First-principles data

[PBEsol] single adsorbed Rh atom on Rh(111) surface-alloyed with Sb to 25% of the top layer (remark: the added element's arrangement is assumed): nearest-neighbor Rh distance at the saddle point of the minimum-barrier hop = 2.39 angstrom, height above the topmost atom of the clean surface at the saddle point of the lowest-barrier hop = 1.70 angstrom, Bader charge at the saddle point of the lowest-barrier hop = -0.15 e, magnitude of the adatom's Hirshfeld spin moment at the transition state of the lowest-barrier hop = 0.00 μ_B